{"compound": "Mg3CdTe4", "space_group": "P-4m2", "system": "holes", "method": "r2SCAN + SOC", "highest power factor over relaxation time (300 K) [×10¹⁰ W/(m K² s)]": 6.8, "highest power factor over relaxation time (600 K) [×10¹⁰ W/(m K² s)]": 16, "highest power factor over relaxation time (900 K) [×10¹⁰ W/(m K² s)]": 29}
{"compound": "Li3DySb2", "space_group": "P-3m1", "system": "electrons", "method": "r2SCAN + SOC", "remark": "The undoped crystal's own electrons and holes change the coefficient by 10 μV/K or more up to 10²⁰ per cm³ at 300 K, up to 10²⁰ at 600 K and up to 10²⁰ at 900 K, and the second set's often at heavier doping and lower temperature too. Those values hang on the overlap, and on giving electrons and holes the same relaxation time. r2SCAN can close a real gap. In the DFT code and without spin-orbit coupling, HSE06 gives these bands a gap of 0.12 eV", "highest power factor over relaxation time (with a coefficient of at least 100 microvolt per K, 600 K) [×10¹⁰ W/(m K² s)]": 32}
{"compound": "Pb2ZrTiO6", "space_group": "R3m", "system": "electrons", "method": "r2SCAN + SOC", "highest power factor over relaxation time (300 K) [×10¹⁰ W/(m K² s)]": 20, "highest power factor over relaxation time (600 K) [×10¹⁰ W/(m K² s)]": 44, "highest power factor over relaxation time (900 K) [×10¹⁰ W/(m K² s)]": 55}
{"compound": "CoAsS", "space_group": "P2₁3", "system": "free holes", "method": "r2SCAN + SOC", "remark": "The undoped crystal's own electrons and holes change the coefficient by 10 μV/K or more up to 10¹⁸ per cm³ at 900 K, and the second set's often at heavier doping and lower temperature too. Those values hang on the gap, and on giving electrons and holes the same relaxation time. r2SCAN usually makes a gap too narrow. HSE06 gives these bands a gap of 1.72 eV", "highest power factor over relaxation time (300 K) [×10¹⁰ W/(m K² s)]": 30, "highest power factor over relaxation time (600 K) [×10¹⁰ W/(m K² s)]": 61, "highest power factor over relaxation time (900 K) [×10¹⁰ W/(m K² s)]": 77}